Task: estimate the transition-state theory on optB88-vdW//r2SCAN+rVV10 result for the reaction Ru(dmbd)(CO)3 → Ru(dmbd)(CO)2* + CO* (Ru(dmbd)(CO)3 = tricarbonyl(2,3-dimethylbutadiene)ruthenium) at a full inhibitor layer of bis(dimethylamino)dimethylsilane (bound by SiMe2(NMe2)2 → SiC6H17N2* + ½ H2; 1.9 per nm²) on clean Ru(0001) (10 Pa gas pressure, 1.57 nm² cell) (remark: not checked against measurements; from a constrained structure, not a true saddle; the inhibitors move aside, over an unknown barrier; the top may be a constrained point on the way into the layer; with estimated vibrations).
Answer: base-10 logarithm of the per-site net rate in s⁻¹ at 150 °C, assuming no competing reactions -11.2, base-10 logarithm of the per-site net rate in s⁻¹ at 250 °C, assuming no competing reactions -9.5 and base-10 logarithm of the per-site net rate in s⁻¹ at 350 °C, assuming no competing reactions -8.4

Q: What does transition-state theory on HSE06-D3(BJ)//r2SCAN+rVV10 give for the reaction N-H* + TiCl4 → N-TiCl3* + HCl at a full inhibitor layer of acetic acid (bound by AcOH + NH2* → C2H3O2* + NH3; 4.3 per nm²), less one molecule per cell, on amorphous Si<sub>3</sub>N<sub>4</sub> surface with 4.3 NH<sub>2</sub> nm⁻² and 4.3 NH nm⁻² (10 Pa gas pressure, 1.16 nm² cell) (remark: not checked against measurements; its edge-sharing tetrahedra may be unusually reactive; one patch of a glass that a learned potential made; the slab has a lower form; with estimated vibrations)?
A: The base-10 logarithm of the per-site net rate in s⁻¹ at 150 °C, assuming no competing reactions is -2.7, the base-10 logarithm of the per-site net rate in s⁻¹ at 250 °C, assuming no competing reactions is 0.3 and the base-10 logarithm of the per-site net rate in s⁻¹ at 350 °C, assuming no competing reactions is 1.7.